Relaxed structures from a DFT study of AlH3(N(CH3)3) adsorbed on Ir(111) precovered with 3.1 acac per nm²

They can include metastable forms and reference structures, such as a clean host or a free molecule. Learned potentials proposed many of the starting structures, and made any amorphous part.

A slab (C25H35Ir150O10), relaxed in rev-vdW-DF2 with the first 100 atoms held:
220
Lattice="13.643 0 0 -6.8215 11.8152 0 0 0 30" pbc="T T F"
Ir 1.364 0.788 6
Ir 4.093 0.788 6
Ir 6.821 0.788 6
Ir 9.55 0.788 6
Ir 12.279 0.788 6
Ir 0 3.151 6
Ir 2.729 3.151 6
Ir 5.457 3.151 6
Ir 8.186 3.151 6
Ir 10.914 3.151 6
Ir -1.364 5.514 6
Ir 1.364 5.514 6
Ir 4.093 5.514 6
Ir 6.822 5.514 6
Ir 9.55 5.514 6
Ir -2.729 7.877 6
Ir 0 7.877 6
Ir 2.729 7.877 6
Ir 5.457 7.877 6
Ir 8.186 7.877 6
Ir -4.093 10.24 6
Ir -1.364 10.24 6
Ir 1.364 10.24 6
Ir 4.093 10.24 6
Ir 6.822 10.24 6
Ir 0 0 8.228
Ir 2.729 0 8.228
Ir 5.457 0 8.228
Ir 8.186 0 8.228
Ir 10.914 0 8.228
Ir -1.364 2.363 8.228
Ir 1.364 2.363 8.228
Ir 4.093 2.363 8.228
Ir 6.822 2.363 8.228
Ir 9.55 2.363 8.228
Ir -2.729 4.726 8.228
Ir 0 4.726 8.228
Ir 2.729 4.726 8.228
Ir 5.457 4.726 8.228
Ir 8.186 4.726 8.228
Ir -4.093 7.089 8.228
Ir -1.364 7.089 8.228
Ir 1.364 7.089 8.228
Ir 4.093 7.089 8.228
Ir 6.821 7.089 8.228
Ir -5.457 9.452 8.228
Ir -2.729 9.452 8.228
Ir 0 9.452 8.228
Ir 2.729 9.452 8.228
Ir 5.457 9.452 8.228
Ir 0 1.575 10.456
Ir 2.729 1.575 10.456
Ir 5.457 1.575 10.456
Ir 8.186 1.575 10.456
Ir 10.914 1.575 10.456
Ir -1.364 3.938 10.456
Ir 1.364 3.938 10.456
Ir 4.093 3.938 10.456
Ir 6.822 3.938 10.456
Ir 9.55 3.938 10.456
Ir -2.729 6.301 10.456
Ir 0 6.301 10.456
Ir 2.729 6.301 10.456
Ir 5.457 6.301 10.456
Ir 8.186 6.301 10.456
Ir -4.093 8.665 10.456
Ir -1.364 8.665 10.456
Ir 1.364 8.665 10.456
Ir 4.093 8.665 10.456
Ir 6.821 8.665 10.456
Ir -5.457 11.027 10.456
Ir -2.729 11.027 10.456
Ir 0 11.027 10.456
Ir 2.729 11.027 10.456
Ir 5.457 11.027 10.456
Ir 1.364 0.788 12.684
Ir 4.093 0.788 12.684
Ir 6.821 0.788 12.684
Ir 9.55 0.788 12.684
Ir 12.279 0.788 12.684
Ir 0 3.151 12.684
Ir 2.729 3.151 12.684
Ir 5.457 3.151 12.684
Ir 8.186 3.151 12.684
Ir 10.914 3.151 12.684
Ir -1.364 5.514 12.684
Ir 1.364 5.514 12.684
Ir 4.093 5.514 12.684
Ir 6.822 5.514 12.684
Ir 9.55 5.514 12.684
Ir -2.729 7.877 12.684
Ir 0 7.877 12.684
Ir 2.729 7.877 12.684
Ir 5.457 7.877 12.684
Ir 8.186 7.877 12.684
Ir -4.093 10.24 12.684
Ir -1.364 10.24 12.684
Ir 1.364 10.24 12.684
Ir 4.093 10.24 12.684
Ir 6.822 10.24 12.684
Ir 2.72 0.004 14.928
Ir 8.174 0.009 14.901
Ir 10.931 0.011 14.935
Ir 6.828 2.349 14.915
Ir -1.365 2.378 14.935
Ir 1.358 2.36 14.908
Ir 4.1 2.354 14.904
Ir 9.568 2.373 14.899
Ir -2.709 4.719 14.901
Ir 2.704 4.726 14.914
Ir 5.466 4.744 14.907
Ir 8.202 4.723 14.888
Ir -4.087 7.096 14.864
Ir -1.35 7.098 14.93
Ir 1.355 7.088 14.9
Ir 4.076 7.083 14.946
Ir 6.817 7.096 14.9
Ir 5.432 9.44 14.95
Ir -5.473 9.48 14.923
Ir -2.729 9.454 14.891
Ir -0.026 9.459 14.909
Ir 2.723 9.457 14.891
Ir -1.363 11.807 14.897
Ir 6.806 11.813 14.931
Ir 0.002 4.729 14.953
Ir 2.803 1.579 17.042
Ir 4.13 3.945 17.04
Ir 6.839 3.966 17.044
Ir 8.227 6.299 17.05
Ir -4.109 8.632 17.039
Ir 2.706 11.031 17.039
Ir -0.015 1.559 17.126
Ir 5.5 1.615 17.099
Ir 8.197 1.565 17.075
Ir -1.347 3.956 17.139
Ir 9.553 3.986 17.138
Ir 2.732 6.223 17.106
Ir -2.737 6.321 17.055
Ir 5.476 6.288 17.123
Ir -1.38 8.641 17.127
Ir 4.037 8.65 17.126
Ir 1.346 8.708 17.065
Ir 6.828 8.65 17.137
Ir -5.454 11.023 17.129
Ir -2.736 10.986 17.089
Ir 10.893 1.578 17.204
Ir 1.391 3.847 17.245
Ir 0.054 6.32 17.218
Ir 5.414 11.003 17.156
Ir -0.02 11.052 17.209
O 5.767 1.221 19.044
O 8.683 1.445 19.024
O 2.821 2 18.993
C 9.956 1.948 19.135
O 2.282 6.195 19.076
C 1.05 6.816 19.141
C 1.297 8.352 19.098
C 0.448 1.766 19.156
C 1.667 2.746 19.179
C 9.798 3.509 19.19
C 6.766 8.608 19.236
O -1.729 8.711 19.241
C -2.292 11.037 19.159
C -0.87 11.678 19.151
O -1.537 4.083 19.258
O 5.737 6.41 19.292
O 3.683 8.646 19.277
O 5.507 10.681 19.304
O -5.465 11.334 19.266
H 0.457 8.854 19.584
H 7.785 8.928 19.552
H -0.374 2.24 19.706
H 8.875 3.731 19.748
C -2.354 9.705 19.725
H -2.977 11.735 19.664
C 0.881 0.529 19.84
C 10.955 4.139 19.787
C 6.568 7.217 19.765
C 2.547 8.645 19.81
C 5.918 9.66 19.889
H 10.673 0.234 20.222
H 2.396 4.495 20.227
H -0.12 5.36 20.217
C 0.217 6.39 20.334
H 8.451 6.52 20.349
H 0.999 11.699 20.25
C 10.613 1.322 20.356
C 1.848 3.57 20.442
H -0.664 7.039 20.415
C -0.038 11.374 20.392
H 11.626 1.707 20.529
H -0.071 10.309 20.653
C 7.479 6.708 20.845
H -4.182 9.751 20.796
H 0.888 3.824 20.908
H -2.922 5.913 20.929
C -3.133 9.469 20.985
C -2.788 4.832 21.117
H 6.352 0.134 21.233
H 9.992 1.544 21.245
H 2.452 2.977 21.151
C 0.827 0.504 21.341
H 7.106 5.76 21.252
H 0.82 6.468 21.259
H -3.075 8.418 21.298
C 2.474 8.89 21.296
C 5.725 9.575 21.379
H 2.79 9.921 21.517
H 7.656 7.444 21.642
H 5.294 8.6 21.644
H -0.226 0.551 21.664
H 1.324 1.397 21.748
H 9.997 4.471 21.698
H -1.857 4.716 21.688
H 1.455 8.75 21.673
H 5.078 10.382 21.741
H -5.52 11.419 21.748
H 3.151 8.2 21.82
H -2.764 10.127 21.79
H 6.703 9.643 21.88
